Relaxed structures from a DFT study of N on O's site next to Sc on Zr's site in ZrO2 (P21/c)

They can include metastable forms and reference structures, such as a clean host or a free molecule. Learned potentials proposed many of the starting structures, and made any amorphous part.

A periodic cell (NO95ScZr47, charge +2), relaxed in r2SCAN:
144
Lattice="-4.2817 -10.4501 -5.2588 4.2817 -10.4501 5.2588 -11.1779 5.2251 5.2588" pbc="T T T"
Zr -3.37 -10.225 -3.74
O -4.974 -9.121 -2.744
O -4.552 -11.766 -2.518
O -4.469 -6.563 -2.496
O -7.725 -9.666 -1.967
O -2.577 -14.799 -1.811
O -2.645 -9.58 -1.802
O -2.594 -4.213 -1.716
Zr -6.062 -5.464 -1.527
Zr -5.979 -10.619 -1.447
Zr -3.801 -13.3 -1.095
Zr -8.952 -8.102 -1.146
Zr -3.791 -8.037 -1.097
O -7.199 -12.183 -0.906
O -2.099 -17.389 -0.777
O -2.095 -12.183 -0.819
O -12.376 -6.962 -0.824
O -7.237 -7 -0.838
O -2.079 -6.954 -0.819
O -0.217 -19.599 -0.108
O -5.393 -14.405 -0.115
O -0.23 -14.396 -0.109
O -10.535 -9.193 -0.138
O -5.374 -9.192 -0.101
O -0.248 -9.165 -0.109
O -10.564 -3.967 -0.11
O -5.256 -3.965 -0.084
O -0.196 -3.974 -0.128
O -4.9 -11.715 0.133
O -10.04 -6.522 0.101
O -4.944 -6.506 0.132
O -8.179 -8.79 0.722
O -3.058 -13.953 0.806
O -13.365 -3.477 0.828
O -8.208 -3.537 0.782
O -3.083 -8.658 0.852
O -3.115 -2.844 1.036
N -2.735 -1.43 1.024
Zr -1.338 -18.073 1.101
Zr -6.484 -12.845 1.094
Zr -1.345 -12.84 1.084
Zr -11.632 -7.623 1.1
Zr -6.522 -7.626 1.097
Zr -1.33 -7.611 1.099
Zr -11.642 -2.375 1.119
Zr -6.535 -2.398 1.094
Sc -0.991 -2.527 1.154
Zr -4.369 0.237 1.432
Zr -4.249 -15.466 1.529
Zr 0.9 -15.446 1.539
Zr -9.405 -10.241 1.516
Zr -4.256 -10.222 1.544
Zr 0.907 -10.229 1.538
Zr -9.423 -5.019 1.515
Zr 0.954 -5.044 1.534
Zr -4.314 -5.072 1.604
O -2.48 -5.943 1.713
O -2.533 -16.587 1.836
O -7.677 -11.335 1.806
O -2.533 -11.309 1.794
O -7.701 -6.15 1.843
O -12.839 -6.108 1.815
O -7.689 -0.889 1.809
O -5.82 -14.329 2.506
O -0.684 -14.332 2.523
O -10.973 -9.118 2.504
O -5.834 -9.069 2.519
O -0.665 -9.129 2.506
O -10.986 -3.881 2.516
O -5.85 -3.87 2.517
O -5.835 1.345 2.486
O -0.584 -3.931 2.564
O -5.347 -17.032 2.735
O -10.482 -11.809 2.742
O -5.361 -11.782 2.742
O -0.226 -11.802 2.742
O -10.51 -6.571 2.743
O -0.214 -6.594 2.732
O -5.332 -6.521 2.733
O -10.504 -1.336 2.745
O -5.339 -1.332 2.71
O -8.64 -14.784 3.431
O -3.491 -14.816 3.443
O -8.622 -9.52 3.4
O 1.723 -9.475 3.362
O -3.51 -4.366 3.438
O -8.644 -4.323 3.399
O -8.64 0.876 3.428
O -3.538 -9.585 3.46
Zr -6.912 -15.9 3.732
Zr -12.056 -10.677 3.746
Zr -6.924 -10.657 3.727
Zr -1.827 -10.663 3.708
Zr -12.079 -5.442 3.734
Zr -6.954 -5.422 3.748
Zr -1.751 -5.422 3.725
Zr -12.059 -0.211 3.746
Zr -6.932 -0.233 3.728
Zr -4.709 -13.292 4.143
Zr 0.38 -13.234 4.118
Zr 0.482 -8.06 4.139
Zr -9.846 -2.841 4.149
Zr -4.671 -2.81 4.131
Zr -9.809 2.4 4.133
Zr -9.808 -13.268 4.162
Zr -9.841 -8.057 4.161
Zr -4.699 -8.044 4.171
O -2.998 -12.22 4.407
O -2.952 -6.961 4.397
O -8.121 -12.147 4.472
O -8.167 -6.881 4.532
O -8.124 -1.727 4.459
O 1.882 -11.768 4.858
O -6.272 -9.177 5.147
O -1.127 -9.153 5.121
O -6.248 -3.954 5.14
O -0.786 -11.683 5.314
O -10.919 3.979 5.316
O -10.934 -11.702 5.395
O -5.783 -11.724 5.377
O -10.947 -6.486 5.378
O -5.795 -6.494 5.368
O -0.623 -6.49 5.367
O -10.922 -1.281 5.375
O -5.779 -1.281 5.357
O 1.265 -8.837 6.016
O -9.03 -3.587 6.013
O -3.927 -3.466 6.047
O -9.072 -8.754 6.058
O -3.938 -8.701 6.063
O -9.089 1.742 6.073
Zr -2.216 -7.592 6.339
Zr -7.347 -2.412 6.346
Zr -7.37 -7.618 6.383
Zr -5.129 -10.226 6.775
Zr -5.101 -4.997 6.768
O -8.566 -11.308 7.119
O -3.384 -6.08 7.052
O -8.542 -0.931 7.098
O -8.662 -6.282 7.309
O -6.691 -9.1 7.774
O -6.705 -3.907 7.779
O -6.214 -6.549 7.984
Zr -7.736 -5.372 8.989

A periodic cell (NO95ScZr47, charge +1, net moment 1 μB), relaxed in r2SCAN:
144
Lattice="-4.2817 -10.4501 -5.2588 4.2817 -10.4501 5.2588 -11.1779 5.2251 5.2588" pbc="T T T"
Zr -3.407 -10.258 -3.744
O -4.986 -9.123 -2.749
O -4.579 -11.789 -2.511
O -4.476 -6.57 -2.506
O -7.735 -9.657 -1.951
O -2.584 -14.786 -1.818
O -2.651 -9.577 -1.821
O -2.563 -4.206 -1.835
Zr -5.982 -10.615 -1.451
Zr -6.075 -5.461 -1.532
Zr -3.815 -13.296 -1.107
Zr -8.953 -8.092 -1.129
Zr -3.794 -8.038 -1.103
O -7.203 -12.176 -0.903
O -2.087 -17.39 -0.797
O -2.105 -12.176 -0.802
O -12.39 -6.955 -0.812
O -7.237 -6.995 -0.833
O -2.101 -6.924 -0.795
O -0.235 -19.608 -0.104
O -5.392 -14.396 -0.112
O -0.23 -14.395 -0.109
O -10.534 -9.19 -0.12
O -5.373 -9.18 -0.106
O -0.242 -9.185 -0.11
O -10.567 -3.966 -0.109
O -5.404 -3.952 -0.128
O -0.208 -3.977 -0.127
O -4.905 -11.707 0.137
O -10.049 -6.519 0.109
O -4.927 -6.49 0.125
O -8.174 -8.777 0.738
O -3.062 -13.947 0.808
O -3.055 -8.714 0.811
O -13.374 -3.504 0.821
O -8.231 -3.516 0.8
O -3.048 -3.508 0.79
N -2.53 -0.925 0.976
Zr -1.344 -18.057 1.105
Zr -6.482 -12.842 1.095
Zr -1.34 -12.849 1.107
Zr -11.64 -7.623 1.104
Zr -6.495 -7.608 1.111
Zr -1.325 -7.625 1.113
Sc -1.19 -2.572 1.131
Zr -11.653 -2.39 1.12
Zr -6.535 -2.402 1.114
Zr -4.376 0.268 1.443
Zr -4.259 -15.453 1.527
Zr 0.908 -15.437 1.533
Zr -9.399 -10.235 1.516
Zr -4.242 -10.222 1.546
Zr -9.423 -5.015 1.526
Zr -4.225 -4.997 1.532
Zr 0.933 -5.029 1.532
Zr 0.901 -10.25 1.559
O -2.528 -16.551 1.819
O -7.677 -11.338 1.808
O -2.53 -11.333 1.824
O -12.862 -6.125 1.823
O -7.708 -6.145 1.835
O -2.52 -6.118 1.832
O -7.69 -0.884 1.827
O -5.836 -14.323 2.51
O -0.676 -14.347 2.53
O -10.97 -9.113 2.509
O -5.827 -9.097 2.509
O -0.66 -9.134 2.516
O -10.992 -3.886 2.52
O -5.822 -3.874 2.507
O -5.861 1.369 2.523
O -0.616 -3.943 2.551
O -5.347 -17.018 2.745
O -10.486 -11.808 2.742
O -0.187 -6.591 2.744
O -5.339 -1.325 2.725
O -5.357 -11.787 2.751
O -0.212 -11.815 2.778
O -10.522 -6.566 2.75
O -5.363 -6.561 2.756
O -10.51 -1.345 2.754
O -8.648 -14.782 3.433
O -3.512 -14.807 3.444
O -3.507 -9.565 3.447
O -8.62 -9.522 3.398
O 1.71 -9.505 3.409
O -8.637 -4.323 3.404
O -3.491 -4.348 3.441
O -8.652 0.871 3.445
Zr -6.919 -15.897 3.74
Zr -12.058 -10.671 3.739
Zr -6.922 -10.661 3.729
Zr -1.804 -10.687 3.727
Zr -12.095 -5.448 3.74
Zr -6.925 -5.435 3.735
Zr -1.761 -5.446 3.733
Zr -12.064 -0.215 3.739
Zr -6.937 -0.226 3.741
Zr 0.483 -8.048 4.147
Zr -4.671 -2.816 4.133
Zr -9.817 -13.268 4.171
Zr -4.711 -13.288 4.154
Zr 0.393 -13.317 4.2
Zr -9.838 -8.055 4.16
Zr -4.696 -8.045 4.16
Zr -9.846 -2.854 4.158
Zr -9.829 2.4 4.153
O -3.003 -12.193 4.442
O -8.125 -12.154 4.47
O -8.163 -6.877 4.525
O -2.974 -6.949 4.454
O -8.126 -1.734 4.465
O 1.904 -11.769 4.91
O -6.268 -9.175 5.139
O -1.14 -9.167 5.131
O -6.248 -3.954 5.139
O -10.957 3.948 5.318
O -10.934 -11.705 5.385
O -5.795 -11.722 5.384
O -0.731 -11.717 5.37
O -10.947 -6.498 5.394
O -5.796 -6.492 5.381
O -0.637 -6.484 5.371
O -10.929 -1.288 5.383
O -5.783 -1.277 5.365
O -9.052 -8.767 6.023
O -9.041 -3.586 6.04
O -3.926 -3.468 6.049
O -3.943 -8.708 6.079
O 1.19 -8.695 6.062
O -9.077 1.726 6.067
Zr -7.364 -7.62 6.375
Zr -2.228 -7.589 6.358
Zr -7.355 -2.404 6.35
Zr -5.128 -10.226 6.784
Zr -5.103 -4.994 6.77
O -8.571 -11.338 7.115
O -3.392 -6.08 7.072
O -8.544 -0.916 7.092
O -8.653 -6.285 7.308
O -6.689 -9.1 7.77
O -6.71 -3.906 7.782
O -6.207 -6.55 7.986
Zr -7.722 -5.379 8.984

A periodic cell (NO95ScZr47, charge -2), relaxed in r2SCAN:
144
Lattice="-4.2817 -10.4501 -5.2588 4.2817 -10.4501 5.2588 -11.1779 5.2251 5.2588" pbc="T T T"
Zr -3.375 -10.239 -3.725
O -4.957 -9.102 -2.748
O -4.486 -11.794 -2.51
O -4.472 -6.571 -2.513
O -2.63 -14.798 -1.813
O -7.795 -9.596 -1.82
O -2.634 -9.575 -1.807
O -2.637 -4.356 -1.803
Zr -6.098 -10.649 -1.532
Zr -6.067 -5.466 -1.518
Zr -3.823 -13.277 -1.1
Zr -3.822 -8.059 -1.101
Sc -8.991 -8.002 -1.057
O -2.079 -17.417 -0.828
O -7.235 -12.209 -0.818
O -2.095 -12.184 -0.807
O -7.2 -6.97 -0.819
O -2.082 -6.97 -0.821
O -12.463 -6.94 -0.824
O -0.24 -19.633 -0.119
O -5.393 -14.416 -0.119
O -0.246 -14.404 -0.113
O -10.576 -9.222 -0.092
O -5.379 -9.187 -0.116
O -0.234 -9.18 -0.119
O -5.397 -3.964 -0.113
O -0.268 -3.959 -0.117
O -10.565 -3.884 -0.133
O -4.916 -11.722 0.127
N -10.088 -6.467 0.1
O -4.883 -6.495 0.122
O -3.071 -13.931 0.816
O -8.198 -8.736 0.835
O -3.055 -8.715 0.818
O -13.38 -3.478 0.826
O -8.214 -3.494 0.799
O -3.075 -3.484 0.823
Zr -1.333 -18.066 1.101
Zr -6.486 -12.844 1.108
Zr -1.346 -12.843 1.109
Zr -11.583 -7.589 1.058
Zr -6.517 -7.618 1.084
Zr -1.327 -7.615 1.096
Zr -11.635 -2.396 1.1
Zr -6.5 -2.392 1.106
Zr -1.342 -2.39 1.108
Zr -4.262 -15.474 1.529
Zr 0.897 -15.454 1.531
Zr -9.403 -10.209 1.507
Zr -4.255 -10.227 1.527
Zr 0.899 -10.228 1.523
Zr -9.436 -5.042 1.477
Zr -4.259 -5.012 1.528
Zr 0.911 -4.99 1.517
Zr -4.26 0.248 1.562
O -2.506 -16.537 1.796
O -7.675 -11.338 1.819
O -2.522 -11.321 1.82
O -12.844 -6.104 1.829
O -7.66 -6.089 1.819
O -2.516 -6.097 1.805
O -7.685 -0.883 1.811
O -2.527 -0.875 1.803
O -5.818 -14.326 2.51
O -0.669 -14.32 2.514
O -10.968 -9.103 2.526
O -5.822 -9.108 2.514
O -0.674 -9.105 2.509
O -10.994 -3.886 2.508
O -5.828 -3.882 2.517
O -0.676 -3.88 2.513
O -5.873 1.324 2.493
O -5.34 -17.013 2.68
O -10.504 -11.802 2.745
O -5.344 -11.789 2.749
O -5.342 -6.568 2.75
O -0.194 -6.575 2.736
O -10.503 -1.352 2.742
O -0.198 -11.789 2.754
O -10.506 -6.565 2.779
O -5.352 -1.353 2.751
O -3.495 -14.797 3.435
O -3.496 -9.571 3.446
O 1.649 -9.582 3.445
O -3.5 -4.359 3.446
O -8.663 0.865 3.442
O -8.659 -14.798 3.453
O -8.653 -9.576 3.453
O -8.654 -4.356 3.472
Zr -12.07 -10.665 3.725
Zr -6.927 -10.668 3.731
Zr -1.768 -10.667 3.743
Zr -1.769 -5.451 3.727
Zr -12.079 -5.449 3.727
Zr -6.935 -5.444 3.731
Zr -12.078 -0.222 3.73
Zr -6.9 -0.194 3.74
Zr -6.871 -15.935 3.763
Zr -9.824 -2.84 4.146
Zr -9.831 -13.295 4.152
Zr -4.686 -13.286 4.153
Zr 0.454 -13.283 4.164
Zr -9.847 -8.061 4.154
Zr -4.689 -8.053 4.155
Zr 0.468 -8.055 4.152
Zr -4.692 -2.838 4.159
Zr -9.843 2.385 4.164
O -2.957 -12.181 4.441
O 2.187 -12.193 4.438
O -8.113 -6.97 4.445
O -2.956 -6.962 4.44
O -8.104 -1.735 4.446
O -8.121 -12.173 4.45
O -6.272 -9.172 5.139
O -1.104 -9.175 5.136
O -6.262 -3.96 5.147
O -0.62 -6.496 5.348
O -10.941 -11.71 5.377
O -5.783 -11.698 5.372
O -0.637 -11.717 5.383
O -10.946 -6.494 5.387
O -5.787 -6.495 5.379
O -10.934 -1.262 5.369
O -5.766 -1.287 5.377
O -10.957 3.958 5.379
O -9.097 -8.709 6.083
O -3.942 -8.715 6.069
O 1.221 -8.704 6.067
O -9.095 -3.477 6.086
O -3.929 -3.501 6.075
O -9.106 1.725 6.055
Zr -7.36 -7.618 6.361
Zr -2.194 -7.621 6.376
Zr -7.353 -2.39 6.36
Zr -5.117 -10.226 6.784
Zr -5.107 -5.013 6.806
O -8.55 -11.317 7.073
O -8.556 -6.098 7.067
O -3.414 -6.132 7.08
O -8.544 -0.872 7.072
O -6.708 -9.112 7.767
O -6.709 -3.886 7.771
O -6.242 -6.575 8.004
Zr -7.799 -5.447 8.992
